Within r2SCAN+U, kukharenkoite Ba$_2$Ce(CO$_3$)$_3$F is found to have an average on-site IFC (Ba) of 99 N/m, an average on-site IFC (Ce) of 179 N/m, an average on-site IFC (C) of 895 N/m, an average on-site IFC (O) of 381 N/m and an average on-site IFC (F) of 58 N/m. Mo$_2$Te$_3$Se [P3m1] was studied in r2SCAN+rVV10, where its r.m.s. amplitude of thermal vibration of Mo along the c-axis at T = 298 K equals 0.070 angstrom, its u$_{rms}$,⊥c(Mo, 298 K) equals 0.075 angstrom, its r.m.s. amplitude of thermal vibration of Te along the c-axis at T = 298 K equals 0.076 angstrom, its u$_{rms}$,⊥c(Te, 298 K) equals 0.080 angstrom, its r.m.s. amplitude of thermal vibration of Se along the c-axis at T = 298 K equals 0.076 angstrom and its u$_{rms}$,⊥c(Se, 298 K) equals 0.083 angstrom. Within r2SCAN + SOC, PtGeS [Pca2$_1$] (remark: The undoped crystal's own electrons and holes change the coefficient by 10 μV/K or more up to 10¹⁸ per cm³ at 900 K, and the second set's often at heavier doping and lower temperature too. Those values hang on the gap, and on giving electrons and holes the same relaxation time. r2SCAN usually makes a gap too narrow. HSE06 gives these bands a gap of 1.39 eV) is found to have an intrinsic S at T = 600 K (DOS scattering model) of -748 μV/K and an intrinsic S at T = 900 K (DOS scattering model) of -496 μV/K. SmTiO$_3$Cl [C2/m] was studied in r2SCAN, where its vibrational Helmholtz free energy at 50 K equals 59 meV per atom, its vibrational Helmholtz free energy at 100 K equals 56 meV per atom, its vibrational Helmholtz free energy at 200 K equals 45 meV per atom, its vibrational Helmholtz free energy at 298 K equals 25 meV per atom, its vibrational Helmholtz free energy at 600 K equals -72 meV per atom and its vibrational Helmholtz free energy at 1000 K equals -258 meV per atom. N-type carriers in ReO3-type AlF$_3$ was studied in HSE06 + SOC, where its Seebeck coefficient α for a doping density of 1e+18/cm³ at room temperature equals -418 μV/K, its Seebeck coefficient α for a doping density of 1e+19/cm³ at room temperature equals -226 μV/K and its Seebeck coefficient α for a doping density of 1e+20/cm³ at room temperature equals -75 μV/K. Within r2SCAN + SOC, n-type carriers in BaLa$_2$Ti$_3$O$_{10}$ [Cmcm] is found to have a Seebeck coefficient α for a doping density of 1e+18/cm³ at 900 K of -580 μV/K, a Seebeck coefficient α for a doping density of 1e+19/cm³ at 900 K of -381 μV/K, a Seebeck coefficient α for a doping density of 1e+20/cm³ at 900 K of -186 μV/K and a Seebeck coefficient α for a doping density of 1e+21/cm³ at 900 K of -73 μV/K. Within r2SCAN, CsZn2(BO3)Cl2 [No. 155] is found to have a maximum polar-mode LO frequency ω$_{LO}$ of 1313 1/cm. Within HSE06, the XPS Nb 3d5/2 signal of B-Nb$_2$O$_5$ is found to have a core-electron binding energy (CEBE) measured from the VB top of 202.97 eV. Within r2SCAN, MgZnO$_2$ [Pmc2$_1$] is found to have a maximum polar-mode LO frequency ω$_{LO}$ of 671 1/cm. Hg$_2$ZnS$_3$ [Cmc2$_1$] (evaluated at temperature T = 300 K) was studied in r2SCAN, where its cutoff frequency for 50% of the phonon heat transport equals 19 1/cm and its cutoff frequency for 90% of the phonon heat transport equals 101 1/cm. Within r2SCAN, La$_2$N$_2$Se [C2/c] (evaluated at temperature T = 600 K) is found to have a median heat-carrier MFP of 10 nm, a κ-weighted median phonon speed of 2.4 km/s and a median lifetime of the phonons responsible for heat conduction of 3.7 ps. Within r2SCAN, BiAlIrO$_6$ [P$\bar{3}$1c] (evaluated at temperature T = 600 K) is found to have a 100 × F$_{cubic}$/F$_{harmonic}$ at classical thermal displacements of 20, a % of heat-carrying phonon scattering from 4ph processes of 14 and a 100 × κ$_C$/(κ$_P$ + κ$_C$) of 20. Within r2SCAN+U, YCr(BO$_3$)$_2$ [R$\bar{3}$] (remark: without LO-TO splitting) is found to have a maximum zone-center phonon frequency (no LO-TO splitting) of 1253 1/cm. N-type carriers in SrCaSn$_2$Te$_4$ [P2/m] was studied in HSE06 + SOC, where its maximum PF/τ at room temperature with a Seebeck coefficient of at least 100 μV/K in magnitude equals 3.3 ×10¹⁰ W/(m K² s) and its maximum PF/τ at 600 K with a Seebeck coefficient of at least 100 μV/K in magnitude equals 27 ×10¹⁰ W/(m K² s). Within r2SCAN, CaAgAsO4 [I-4] (remark: has imaginary modes; without LO-TO splitting) is found to have a maximum zone-center phonon frequency (no LO-TO splitting) of 816 1/cm. Within r2SCAN, Er$_2$O$_2$(CN$_2$) [P$\bar{3}$m1] is found to have a vibrational Helmholtz free energy at 50 K of 85 meV per atom, a vibrational Helmholtz free energy at 100 K of 83 meV per atom, a vibrational Helmholtz free energy at 200 K of 74 meV per atom, a vibrational Helmholtz free energy at 298 K of 57 meV per atom, a vibrational Helmholtz free energy at 600 K of -28 meV per atom and a vibrational Helmholtz free energy at 1000 K of -193 meV per atom. Within HSE06 + SOC, electrons in SnSe2 [Fd-3m] is found to have a Seebeck coefficient α for a doping density of 1e+18/cm³ at 900 K of -405 μV/K, a Seebeck coefficient α for a doping density of 1e+19/cm³ at 900 K of -397 μV/K, a Seebeck coefficient α for a doping density of 1e+20/cm³ at 900 K of -212 μV/K and a Seebeck coefficient α for a doping density of 1e+21/cm³ at 900 K of -68 μV/K. CaMg$_2$S$_3$ [P$\bar{3}$m1] (evaluated at temperature T = 600 K) was studied in r2SCAN, where its phonon thermal conductivity along the a axis equals 3.9 W/m-K, its b-direction phonon thermal conductivity k$_{ph}$ equals 3.9 W/m-K and its c-axis lattice thermal conductivity equals 4.1 W/m-K. SrZn2WN4 [I-42m] was studied in r2SCAN, where its electron Fröhlich coupling constant equals 1.17, its electron polaron binding energy E$_p$ equals 71 meV, its polaron mass for electrons equals 0.88 mₑ, its hole Fröhlich coupling constant equals 1.54, its h⁺ polaron binding energy equals 91 meV and its mean longitudinal optical phonon energy equals 59 meV. Within r2SCAN, scheelite-type YVO$_4$ is found to have a mean longitudinal optical phonon energy of 67 meV. Within r2SCAN + SOC, n-type carriers in TaAs [I4$_1$md] (remark: The undoped crystal's own electrons and holes change the coefficient by 10 μV/K or more up to 10²⁰ per cm³ at 300 K, up to 10²⁰ at 600 K and up to 10²¹ at 900 K, and the second set's often at heavier doping and lower temperature too. Those values, of which some even have their sign reversed, hang on the overlap, and on giving electrons and holes the same relaxation time. r2SCAN can close a real gap. HSE06 gives these bands no gap) is found to have a Seebeck coefficient α for a doping density of 1e+18/cm³ at 900 K of -22 μV/K, a Seebeck coefficient α for a doping density of 1e+19/cm³ at 900 K of -24 μV/K, a Seebeck coefficient α for a doping density of 1e+20/cm³ at 900 K of -47 μV/K and a Seebeck coefficient α for a doping density of 1e+21/cm³ at 900 K of -117 μV/K. Sc2SiS [R-3m] was studied in r2SCAN + SOC (remark: The undoped crystal's own electrons and holes change the coefficient by 10 μV/K or more up to 10²¹ per cm³ at 300 K, up to 10²¹ at 600 K and up to 10²¹ at 900 K, and the second set's often at heavier doping and lower temperature too. Those values, of which some even have their sign reversed, hang on the overlap, and on giving electrons and holes the same relaxation time. r2SCAN can close a real gap. HSE06 gives these bands no gap), where its undoped conductivity σ along lattice vector a divided by scattering time τ at room temperature equals 220 ×10¹⁸ per Ω m s, its undoped conductivity σ along lattice vector a divided by scattering time τ at 600 K equals 220 ×10¹⁸ per Ω m s, its undoped conductivity σ along lattice vector a divided by scattering time τ at 900 K equals 230 ×10¹⁸ per Ω m s, its intrinsic electrical conductivity in the c direction divided by the relaxation time at room temperature equals 130 ×10¹⁸ per Ω m s, its intrinsic electrical conductivity in the c direction divided by the relaxation time at 600 K equals 130 ×10¹⁸ per Ω m s and its intrinsic electrical conductivity in the c direction divided by the relaxation time at 900 K equals 130 ×10¹⁸ per Ω m s. N-type carriers in β-BaB$_2$O$_4$ was studied in HSE06 + SOC, where its Seebeck coefficient α for a doping density of 1e+18/cm³ at 900 K equals -553 μV/K, its Seebeck coefficient α for a doping density of 1e+19/cm³ at 900 K equals -356 μV/K and its Seebeck coefficient α for a doping density of 1e+20/cm³ at 900 K equals -171 μV/K. Within r2SCAN + SOC, n-type carriers in AgInTeSe [Cc] (remark: The undoped crystal's own electrons and holes change the coefficient by 10 μV/K or more up to 10¹⁸ per cm³ at 900 K, and the second set's often at heavier doping and lower temperature too. Those values hang on the gap, and on giving electrons and holes the same relaxation time. r2SCAN usually makes a gap too narrow. HSE06 gives these bands a gap of 0.81 eV) is found to have a maximum PF/τ at room temperature of 0.91 ×10¹⁰ W/(m K² s), a maximum PF/τ at 600 K of 2.6 ×10¹⁰ W/(m K² s) and a maximum PF/τ at 900 K of 4.8 ×10¹⁰ W/(m K² s). Mn3TiO8 [P63mc] was studied in r2SCAN+U, where its vibrational Helmholtz free energy at 50 K equals 80 meV per atom, its vibrational Helmholtz free energy at 100 K equals 80 meV per atom, its vibrational Helmholtz free energy at 200 K equals 75 meV per atom, its vibrational Helmholtz free energy at 298 K equals 64 meV per atom, its vibrational Helmholtz free energy at 600 K equals -2 meV per atom and its vibrational Helmholtz free energy at 1000 K equals -144 meV per atom. Within r2SCAN + SOC, holes in ErS2 [P4/nmm] (remark: The undoped crystal's own electrons and holes change the coefficient by 10 μV/K or more up to 10²⁰ per cm³ at 300 K, up to 10²¹ at 600 K and up to 10²¹ at 900 K, and the second set's often at heavier doping and lower temperature too. Those values hang on the overlap, and on giving electrons and holes the same relaxation time. r2SCAN can close a real gap) is found to have a Seebeck coefficient α for a doping density of 1e+18/cm³ at 900 K of 1 μV/K, a Seebeck coefficient α for a doping density of 1e+19/cm³ at 900 K of 1 μV/K, a Seebeck coefficient α for a doping density of 1e+20/cm³ at 900 K of 1 μV/K and a Seebeck coefficient α for a doping density of 1e+21/cm³ at 900 K of 0 μV/K. MgGa$_2$Te$_4$ [I$\bar{4}$] was studied in r2SCAN and r2SCAN+rVV10, where its static relative permittivity equals 10.3. N-type carriers in Bi$_2$(SeO$_3$)$_3$ [P2$_1$/c] was studied in HSE06, where its Seebeck coefficient α for a doping density of 1e+18/cm³ at 900 K equals -729 μV/K, its Seebeck coefficient α for a doping density of 1e+19/cm³ at 900 K equals -531 μV/K, its Seebeck coefficient α for a doping density of 1e+20/cm³ at 900 K equals -333 μV/K and its Seebeck coefficient α for a doping density of 1e+21/cm³ at 900 K equals -140 μV/K. N-type carriers in MoSb$_2$O$_6$ [P$\bar{1}$] was studied in HSE06 + SOC, where its Seebeck coefficient α for a doping density of 1e+18/cm³ at 900 K equals -661 μV/K, its Seebeck coefficient α for a doping density of 1e+19/cm³ at 900 K equals -463 μV/K, its Seebeck coefficient α for a doping density of 1e+20/cm³ at 900 K equals -264 μV/K and its Seebeck coefficient α for a doping density of 1e+21/cm³ at 900 K equals -72 μV/K. CuTaS$_3$ [Pnma] was studied in r2SCAN, where its average on-site IFC (Cu) equals 108 N/m, its average on-site IFC (Ta) equals 259 N/m and its average on-site IFC (S) equals 163 N/m. Within HSE06 + SOC, holes in BaTiO3 [C2221] is found to have a Seebeck coefficient α for a doping density of 1e+18/cm³ at room temperature of 596 μV/K, a Seebeck coefficient α for a doping density of 1e+19/cm³ at room temperature of 399 μV/K, a Seebeck coefficient α for a doping density of 1e+20/cm³ at room temperature of 213 μV/K and a Seebeck coefficient α for a doping density of 1e+21/cm³ at room temperature of 106 μV/K. Holes in YZnSn [P63/mmc] was studied in HSE06 + SOC, where its Seebeck coefficient α for a doping density of 1e+18/cm³ at 600 K equals -20 μV/K, its Seebeck coefficient α for a doping density of 1e+19/cm³ at 600 K equals -20 μV/K, its Seebeck coefficient α for a doping density of 1e+20/cm³ at 600 K equals -19 μV/K and its Seebeck coefficient α for a doping density of 1e+21/cm³ at 600 K equals -6 μV/K.